With WC, we obtain for Mn2Ge (space group P63/mmc, No. 194) (uniaxially strained by -3% along [0001]) a computed band gap of 0.00 eV. Calculations on AuAgZn2In2 (space group P3m1, No. 156) (lattice fixed to that of AuAgCu2In2) with DFT (PBEsol) yield a computed band gap of 0.00 eV. Calculations on ZnPb3S3Se (space group R3m, No. 160) with HSE06 hybrid DFT yield a computed band gap of 0.57 eV. With DSH, we obtain for rhombohedral KNbO3 (applied [11-20]–[1-100] shear of +2.25%) a computed band gap of 4.82 eV. With revPBE0, we obtain for As4Se2S3 (space group C2/c, No. 15) a computed band gap of 2.09 eV. Calculations on YScInN3 (space group Imm2) (+1.5% uniaxial strain along [001]) with HSE06 hybrid DFT yield a computed band gap of 2.21 eV. Calculations on CaLaAuCd (space group F-43m, No. 216) (lattice fixed to that of CaLaAuZn) with HSEsol yield a computed band gap of 0.00 eV. Calculations on B2PAs (space group R3m, No. 160) (ε_biax = +2.4% in the (10-10) plane) with evGW@r2SCAN yield a computed band gap of 1.53 eV. Calculations on Rh6FeCuGa8 (space group I4/mmm) with DFT (PBEsol) yield a computed band gap of 0.00 eV. Calculations on CdHgZn3Se5 (space group Imm2, No. 44) (+3% biaxial strain in (001), no Poisson relaxation) with DFT (PBEsol) yield a computed band gap of 0.29 eV. With DFT (PBEsol), we obtain for WMo2Co (space group R-3m) a computed band gap of 0.00 eV. Calculations on wolframite-type InVO4 (ε_biax = +1% in the (100) plane) with PBE0 yield a computed band gap of 3.70 eV. With PBEsol+DMFT, we obtain for CrNiAl2 (space group P4/mmm, No. 123) a computed band gap of 0.00 eV. Calculations on VPdPt (space group Pmmm) with mBEEF yield a computed band gap of 0.00 eV. With HSE06 hybrid DFT, we obtain for Ag3TeS3F (space group R3m, No. 160) a computed band gap of 2.38 eV. With MS2, we obtain for ScGe2BiTe5 (space group P3m1, No. 156) a computed band gap of 0.66 eV.